Computed values

| formula | symmetry | functional | result |
|---|---|---|---|
| Ni3O4 | C2/m | r2SCAN+U | stiffness coefficient c44 85.1 GPa; stiffness coefficient c55 69.1 GPa; stiffness coefficient c66 80.5 GPa; stiffness coefficient c15 -10.6 GPa; stiffness coefficient c25 6.5 GPa; stiffness coefficient c35 -13.4 GPa |
| ordered Sr2.5Ca0.5Ag | Immm | r2SCAN | bulk modulus 18 GPa |
| BiHgN | C2/m | r2SCAN+rVV10 | volume 31 Å^3/atom |
| YCmO4 | R-3m | r2SCAN | orbital-resolved DOS at EF for Y 4d (eV⁻¹ per Y atom) 0.078; Cm 6d partial density of states at the Fermi level per eV per Cm atom 0.029; Cm 5f partial density of states at the Fermi level per eV per Cm atom 1.13; orbital-resolved DOS at EF for O 2p (eV⁻¹ per O atom) 0.66 |
| C26H26Cd2N4O10 | P-1 | r2SCAN+rVV10 | N 2p orbital occupancy per atom 3.5; mean energy of the filled nitrogen 2p states measured from the valence band edge -4.68 eV; H 1s orbital occupancy per atom 0.6; mean energy of the filled hydrogen 1s states measured from the valence band edge -5.75 eV; Cd 4d orbital occupancy per atom 10; mean energy of the filled cadmium 4d states measured from the valence band edge -6.18 eV |
| Cs3La2CeSe6 | C2/m | r2SCAN+rVV10 | mean atoms-in-molecules (AIM) basin volume for Cs 39.1 Å³; mean atoms-in-molecules (AIM) basin volume for La 22.6 Å³; mean atoms-in-molecules (AIM) basin volume for Ce 21.8 Å³; mean atoms-in-molecules (AIM) basin volume for Se 40.3 Å³ |
| Y6InGe2Te3 | C2/m | r2SCAN+rVV10 | ħω_p 1.99 eV; root mean square (RMS) electron velocity on the Fermi surface 3.69 ×10⁵ m/s; ρλ 48.1 ×10⁻¹⁶ Ω m²; ħω_p,min 1.52 eV; largest principal plasma frequency 2.37 eV; electrical resistivity times electron mean free path (ρ·λ) for transport along the best axis 33.8 ×10⁻¹⁶ Ω m² |
| BiCu2Se3 | Cc | r2SCAN+rVV10 | nearest-neighbour Cu–Se distance 2.37 angstrom; nearest-neighbour Bi–Se distance 2.72 angstrom |